Simulation summary

When the reaction Hf-N + NH3 → Hf-NH2 + H-N of one molecule with one Hf-N bond in Hf2Si2O5N2 glass (before reaction, with the molecule sitting by one 2.38 Å bond taken as typical, where the attacked hafnium bonds to 4 O and 2 N and the departing nitrogen to 2 Si and 2 Hf, making angles of 94°, 96° and 141° with the bond) is calculated with r²SCAN+rVV10 (remark: a learned potential made the glass), the Hf–N distance (attacked atom to leaving atom) is 2.40 Å, the separation between the Hf under attack and the incoming molecule's N is 2.37 Å, the distance between the attacking molecule's nitrogen and the transferring hydrogen is 1.01 Å and the distance between the leaving N and the transferred H is 2.75 Å.